PbGe2SiO8 [#5] by DFT (PBE) -> lowest Γ-point phonon frequency excluding acoustic modes (imaginary reported as negative) 67.00 cm^-1
WZ aluminum arsenide, uniaxial [1-100] strain of -0.75% by DFT (PBE) -> lowest Γ-point phonon frequency excluding acoustic modes (imaginary reported as negative) 70.15 cm^-1
ScYAl2O6 [#44] by DFT (PBE) -> lowest Γ-point phonon frequency excluding acoustic modes (imaginary reported as negative) -74.70 cm^-1
elpasolite Cs2LiLaCl6 [Fm-3m], at 3 GPa by PET-OMat-S (machine-learned potential) -> lowest Γ-point phonon frequency excluding acoustic modes (imaginary reported as negative) 18.44 cm^-1
ZrTaCSi [#123] by MACE-MPA-0 (machine-learned potential) -> lowest Γ-point phonon frequency excluding acoustic modes (imaginary reported as negative) -120.9 cm^-1
indium suboxide (In2O) [#224] by PBE+SOC -> lowest Γ-point phonon frequency excluding acoustic modes (imaginary reported as negative) -85.77 cm^-1
MgPb [#51], +3% biaxial strain parallel to (001) by DFT (PBE) -> lowest Γ-point phonon frequency excluding acoustic modes (imaginary reported as negative) 14.27 cm^-1
HgInAlTe4 [I-4] by MACE-MPA-0 (machine-learned potential) -> lowest Γ-point phonon frequency excluding acoustic modes (imaginary reported as negative) 39.20 cm^-1
ordered AlAs0.25P0.25Sb0.5 [#6], external pressure of 4.5 GPa by DFT (PBE) -> lowest Γ-point phonon frequency excluding acoustic modes (imaginary reported as negative) 51.40 cm^-1
LiAgCl2 [#166], uniaxial [1-100] strain of +0.8% by DFT (PBEsol) -> lowest Γ-point phonon frequency excluding acoustic modes (imaginary reported as negative) 80.26 cm^-1
WZ indium phosphide, uniaxially strained by +1.6% along [1-100], zero transverse strain by SevenNet-l3i5 (machine-learned potential) -> lowest Γ-point phonon frequency excluding acoustic modes (imaginary reported as negative) 65.63 cm^-1
MoSSe [P-6m2], -0.8% biaxial strain in the (0001) plane by PBE+D3(BJ) -> lowest Γ-point phonon frequency excluding acoustic modes (imaginary reported as negative) 34.81 cm^-1
Sn4Si3C [#6] by rev-vdW-DF2 -> lowest Γ-point phonon frequency excluding acoustic modes (imaginary reported as negative) 33.40 cm^-1
Si3C [#115] by DFT (PBEsol) -> lowest Γ-point phonon frequency excluding acoustic modes (imaginary reported as negative) 173.7 cm^-1
ordered CdS0.625Se0.375 [#156] by DFT (PBEsol) -> lowest Γ-point phonon frequency excluding acoustic modes (imaginary reported as negative) 18.11 cm^-1
half-Heusler ZrCoBi by DFT (r2SCAN) -> lowest Γ-point phonon frequency excluding acoustic modes (imaginary reported as negative) 176.8 cm^-1